Calculated properties

a free-standing (112) slab of tetragonal (P42/nmc) HfO₂ with 8 cation layers (indexed on a 3.6 × 3.6 × 5.2 Å cell, with 3 × (O replaced by 2 F) on each face per 36 Å² cell) was studied in one-shot HSE06 on r2SCAN+rVV10 orbitals and geometries (remark: not checked against measurements; it may have no barrier to the lower form; only metastable; the k-mesh can miss a band edge), where its electron affinity χ referenced to the bulk CBM on the side with the higher vacuum level equals 4.47 eV and its EA (bulk band edge, lower-vacuum-level surface) equals 4.42 eV.
Within r2SCAN+rVV10, a free-standing (112) slab of tetragonal (P42/nmc) Hf₀.₅Zr₀.₅O₂ with 7 cation layers (indexed on a 3.6 × 3.6 × 5.2 Å cell, Hf and Zr in alternate planes, bare) (remark: not checked against measurements; it may have no barrier to the lower form; only metastable; the k-mesh can miss a band edge) is found to have an electron affinity χ referenced to the bulk CBM on the side with the higher vacuum level of 2.42 eV and an EA (bulk band edge, lower-vacuum-level surface) of 2.29 eV.
Within HSE06 on r2SCAN+rVV10 geometries, a slab model of the monoclinic ZrO₂ (010) surface (P21/c, free-standing, 6 cation layers) (with 2 H2O taken up on each face per 27 Å² cell) (remark: not checked against measurements; sensitive to the arrangement of H; the k-mesh can miss a band edge) is found to have an average bulk-based EA of the two surfaces of 1.58 eV.
an unsupported (112̄0)-oriented slab of 9 cation layers from the P-3m1 hexagonal polymorph of La₂O₃ (indexed on a 3.9 × 3.9 × 6.1 Å cell, bare) was studied in one-shot HSE06 on r2SCAN+rVV10 orbitals and geometries (remark: not checked against measurements; the k-mesh can miss a band edge), where its average bulk-based EA of the two surfaces equals -0.33 eV.
a free-standing fluorite-type CeO₂ (Fm-3m) nanosheet with (111) faces and 6 cation layers (1×2 cell, bare, doped with 2 Gd for Ce and 1 O vacancy per 102 Å² cell, dopants in the second cation layer) was studied in one-shot HSE06 on r2SCAN+rVV10 orbitals and geometries (remark: not checked against measurements; one-shot gaps come out too wide in this compound; the k-mesh can miss a band edge; 4f levels left out), where its EA (surface nearest the dopants) equals 2.46 eV, its electron affinity χ on the far side of the film equals 2.91 eV and its computed energy gap (counting any surface states) equals 4.3 eV.
Within one-shot HSE06 on r2SCAN+rVV10 orbitals and geometries, a free-standing (001) film of 6 cation layers cut from β (C2/m) Ga2O3 (indexed on a 12.2 × 3.0 × 5.8 Å cell, at -2% biaxial strain, bare) (remark: not checked against measurements; the k-mesh can miss a band edge) is found to have an average bulk-based EA of the two surfaces of 6.38 eV.
a free-standing (110) film of 6 cation layers cut from rutile (P42/mnm) TiO2 (2×1 cell, bare, doped with 1 La for Ti and 1 F for O per 38 Å² cell, dopants in the middle layers) was studied in one-shot HSE06 on r2SCAN+rVV10 orbitals and geometries (remark: not checked against measurements; one-shot gaps come out too wide in this compound; the k-mesh can miss a band edge), where its χ (face with higher E_vac) equals 5.59 eV, its E_vac − E_CBM on the side where the vacuum level is lower equals 4.05 eV and its computed energy gap (counting any surface states) equals 2.9 eV.